| formula | system | method | nearest-neighbor C-As distance (charge state +1) [Å] | magnitude of the C displacement from its lattice site for defect charge +1 [Å] | nearest-neighbor C-As distance (charge state 0) [Å] | magnitude of the C displacement from its lattice site for defect charge 0 [Å] | nearest-neighbor C-As distance (charge state -1) [Å] | magnitude of the C displacement from its lattice site for defect charge -1 [Å] |
|---|---|---|---|---|---|---|---|---|
| gallium monoarsenide | substitutional C on the Ga site | r2SCAN | 2.12 | 0.03 | 2.13 | 0.03 | 2.13 | 0.05 |